HSE06 run on MoVS₄ in P6̄m2, No. 187 (remark: doubtful) finished: calculated band gap = 0.23 eV
r²SCAN run on LiHg₂TlSe₃S in Cm, No. 8 finished: formation energy from the elements = -0.50 eV per atom
PBEsol run on TaNb₄CN₄ in P3m1, No. 156 finished: formation energy from the elements = -1.13 eV per atom
MACE-MPA-0 (machine-learned potential) run on strontium digermanide (SrGe₂) in R3̄m, No. 166 finished: stiffness matrix element C44 = 28.62 GPa, Poisson's ratio from the Hill-averaged bulk and shear moduli = 0.247, longitudinal sound speed in the polycrystalline material = 4.231 km/s, isotropic aggregate VS = 2.451 km/s, Debye temperature (elastic) = 271.0 K
PET-OMat-S (machine-learned potential) run on Ca₂Rh₃Li in R3̄m, No. 166 (remark: without LO-TO splitting) finished: highest phonon wavenumber at q = 0 (without LO–TO splitting) = 408 cm^-1
PET-OMAD-S (machine-learned potential) run on In₃SbS₃ in Cm, No. 8 finished: softest optical mode frequency at q = 0 (negative if unstable) = -44.42 cm^-1
optB88-vdW run on SnPbSeTe in Pmn2₁, No. 31 finished: volume per atom = 33.9 Å³/atom
r²SCAN run on Pt₈Sn in I4/mmm, No. 139 finished: lattice parameter a = 8.412 Å, unit cell dimension c = 3.992 Å, D_calc = 19.75 g/cm3, average nearest-neighbor distance = 2.801 Å